DFT results

Compound; Space group; Case; Functional; Remark; Result
ZrHfO₄; Pc, No. 7; C_O–Hᵢ pair, polar orthorhombic phase, Hf and Zr in alternate (001) planes, charge +1, on the O site with 2 Zr at 2.04 to 2.16 Å and 1 Hf at 2.13 Å, atom: C with 1 H at 1.09 Å, 1 O at 1.55 Å, 1 Zr at 2.12 Å and 1 Hf at 2.21 Å, part of the defect; r2SCAN ΔSCF; such values missed their lab check; "C 1s core-level shift with respect to C_O in the -2 charge state 3.67 eV; initial-state component of the C 1s XPS chemical shift, referenced to carbon substituting for oxygen in the -2 charge state 3.01 eV; core-hole screening contribution to the C 1s binding-energy shift with respect to substitutional C_O with charge -2 0.66 eV"
surface-hydroxylated m-ZrO₂(-111) (4.5 OH_br/nm²); -; "C atom (in C3H7Cl2Si; bonded to 2 H, C and Si) of reacted Si(nPr)Cl3 (split into C3H7Cl2Si (on O and Zr) and Cl (on Zr)), adsorbate coverage of 0.75 per nm²"; HSE06 ΔSCF on r2SCAN+rVV10 geometries; "not checked against measurements; other products may be lower"; core-level C 1s binding-energy shift (relative to C bonded to 2 H, C and Si in gaseous Si(nPr)Cl3) -2.07 eV
α-cristobalite SiO₂(101) with 4.9 Q³ silanols/nm²; -; "C atom (in C10H24N3W; bonded to 3 H and C; one of 6 alike) of the adsorbed product of the step O-H* + W(NtBu)2(NMe2)2 → O-W(NtBu)2(NMe2)* + HNMe2, adsorbate coverage of 0.61 per nm²"; PBEsol ΔSCF on r2SCAN+rVV10 geometries; "not checked against measurements; the product may have lower forms"; core-level C 1s binding-energy shift (relative to C bonded to 3 H and C in gaseous W(NtBu)2(NMe2)2) -0.05 eV
Si(100)-(2×1), with one H on each dimer atom; -; "C atom (in C5H13O2Si; bonded to 2 H, C and Si) of the adsorbed product of the step Si-H* + Si(nPr)(OMe)3 → Si-Si(nPr)(OMe)2* + MeOH, coverage 0.85 per nm²"; r2SCAN ΔSCF on r2SCAN+rVV10 geometries; "not checked against measurements; the product may have lower forms"; "core-level C 1s binding-energy shift (relative to C bonded to 2 H, C and Si in gaseous Si(nPr)(OMe)3) -0.94 eV; initial-state part of the C 1s shift (relative to C bonded to 2 H, C and Si in gaseous Si(nPr)(OMe)3) 0.49 eV; final-state (screening) part of the C 1s shift (relative to C bonded to 2 H, C and Si in gaseous Si(nPr)(OMe)3) -1.43 eV"
bare Ru(0001); -; C atom (bonded to 3 H and C) of intact adsorbed butanal, coverage 0.99 per nm²; RPBE ΔSCF on r2SCAN+rVV10 geometries; "not checked against measurements; the hole is probably overscreened in this small cell; a charge-transfer final state, so the main line may lie higher"; core-level C 1s binding-energy shift (relative to C bonded to 3 H and C in gaseous butanal, after adding the adsorbate-free surface's work function) -0.90 eV
adsorbate-free Pt (111) facet; -; "C atom (in CO; bonded to O, and to 3 Pt of the surface) of the adsorbed product of the step Ru(dmbd)(CO)3 → Ru(dmbd)(CO)2* + CO* (dmbd = 2,3-dimethylbutadiene), adsorbate coverage of 0.94 per nm²"; RPBE ΔSCF on r2SCAN+rVV10 geometries; "not checked against measurements; the program warned about the relaxation's electronic state; the product may have lower forms"; C 1s CLS with the bare-surface work function added, vs. gaseous Ru(dmbd)(CO)₃ (C site bonded to O and Ru) -1.44 eV
hydroxylated m-HfO₂(-111) slab with 2.3 singly coordinated and 2.3 bridge-bonded OH groups per nm² of surface; -; C atom (bonded to O and Co) of intact adsorbed CoCp(CO)2, adsorbate coverage of 0.76 per nm²; r2SCAN ΔSCF on r2SCAN+rVV10 geometries; "not checked against measurements; a bond of the surface opens; less sure, as electrons probably drifted into a level that the hole pulls down"; "core-level C 1s binding-energy shift (relative to C bonded to O and Co in gaseous CoCp(CO)2) -1.25 eV; final-state (screening) part of the C 1s shift (relative to C bonded to O and Co in gaseous CoCp(CO)2) -1.58 eV"
Ir(111) slab with a p(2×2) array of O adatoms in threefold fcc positions (¼ monolayer); -; "C atom (bonded to 2 H and C, and to Ir of the surface; one of 2 alike) of intact adsorbed C2H4, adsorbate coverage of 0.98 per nm²"; RPBE ΔSCF on r2SCAN+rVV10 geometries; not checked against measurements; ΔBE(C 1s) vs. C bonded to 2 H and C in C₂H₄(g) after adding Φ of the adsorbate-free surface -1.71 eV
bare Mo(110); -; C atom (bonded to H and 2 N, and to Mo of the surface) of intact adsorbed imidazole, coverage 0.89 per nm²; r2SCAN ΔSCF on r2SCAN+rVV10 geometries; not checked against measurements; "core-level C 1s binding-energy shift (relative to C bonded to H and 2 N in gaseous imidazole, after adding the adsorbate-free surface's work function) -2.13 eV; initial-state part of the C 1s shift (relative to C bonded to H and 2 N in gaseous imidazole, after adding the adsorbate-free surface's work function) 1.05 eV; final-state (screening) part of the C 1s shift (relative to C bonded to H and 2 N in gaseous imidazole, after adding the adsorbate-free surface's work function) -3.18 eV"
bare β-Si3N4(0001); -; "C atom (in C9H24HfN3; bonded to 3 H, N and Hf) of the adsorbed product of the step Hf(NEtMe)4 → Hf(NEtMe)3* + NEtMe*, coverage 0.67 per nm²"; PBEsol ΔSCF on r2SCAN+rVV10 geometries; "not checked against measurements; the surface is metastable, as it has a lower form; the product may have lower forms"; C 1s binding energy shift vs. C bound to 3 H and N in gaseous TEMAH 1.85 eV
adsorbate-free Cu (111) facet; -; "C atom (bonded to 2 H and C, and to Cu of the surface; one of 2 alike) of intact adsorbed C2H4, adsorbate coverage of 1.14 per nm²"; RPBE ΔSCF on r2SCAN+rVV10 geometries; not checked against measurements; ΔBE(C 1s) vs. C bonded to 2 H and C in C₂H₄(g) after adding Φ of the adsorbate-free surface -2.21 eV
bare Co(0001); -; C atom (bonded to F and 2 C, and to 2 Co of the surface) of intact adsorbed hexafluorobutadiene, coverage 1.19 per nm²; r2SCAN ΔSCF on r2SCAN+rVV10 geometries; not checked against measurements; "core-level C 1s binding-energy shift (relative to C bonded to 2 C and F in gaseous C4F6, after adding the adsorbate-free surface's work function) -2.75 eV; initial-state part of the C 1s shift (relative to C bonded to 2 C and F in gaseous C4F6, after adding the adsorbate-free surface's work function) 0.75 eV; final-state (screening) part of the C 1s shift (relative to C bonded to 2 C and F in gaseous C4F6, after adding the adsorbate-free surface's work function) -3.50 eV"
pristine surface of amorphous InGaZnO₄; -; "C atom (bonded to H, 2 C and Pt; one of 3 alike) of intact adsorbed Pt(MeCp)Me3, adsorbate coverage of 0.86 per nm²"; r2SCAN ΔSCF on r2SCAN+rVV10 geometries; "not checked against measurements; one small patch, and a learned potential made the glass"; "core-level C 1s binding-energy shift (relative to C bonded to H, 2 C and Pt in gaseous Pt(MeCp)Me3, 1.42, 1.43 and 2.33 Å from its heavy neighbours) 0.74 eV; initial-state part of the C 1s shift (relative to C bonded to H, 2 C and Pt in gaseous Pt(MeCp)Me3, 1.42, 1.43 and 2.33 Å from its heavy neighbours) 1.77 eV; final-state (screening) part of the C 1s shift (relative to C bonded to H, 2 C and Pt in gaseous Pt(MeCp)Me3, 1.42, 1.43 and 2.33 Å from its heavy neighbours) -1.03 eV"
bare Rh(111); -; "C atom (bonded to H, C and S, and to Rh of the surface; one of 2 alike) of intact adsorbed thiophene, coverage 1.01 per nm²"; RPBE ΔSCF on r2SCAN+rVV10 geometries; "not checked against measurements; at best metastable, as a reacted form is lower"; core-level C 1s binding-energy shift (relative to C bonded to H, C and S in gaseous thiophene, after adding the adsorbate-free surface's work function) -1.04 eV
alpha-Al₂O₃; R-3c, No. 167; C_Al–Si_Al pair, charge +2, atom: C with 3 O at 1.30 Å, part of the defect; r2SCAN ΔSCF; "such values missed their lab check; less sure, as charge may have moved towards the hole"; "C 1s core-level shift with respect to C_Al in the +1 charge state 0.36 eV; core-hole screening contribution to the C 1s binding-energy shift with respect to substitutional C_Al with charge +1 0.04 eV"
bare cubic TaN(100), distorted; -; "C atom (bonded to O and Mo, and to 2 Ta of the surface; one of 2 alike) of intact adsorbed Mo(CO)6, coverage 0.65 per nm²"; RPBE ΔSCF on r2SCAN+rVV10 geometries; "not checked against measurements; the thin slab distorts; the surface is metastable, as it has a lower form; the slab is probably too thin, so it may be 0.4 eV off"; chemical shift ΔEb of the C 1s photoelectron line after adding the work function of the surface without adsorbates, taking C attached to O and Mo in gas-phase Mo hexacarbonyl as zero -5.51 eV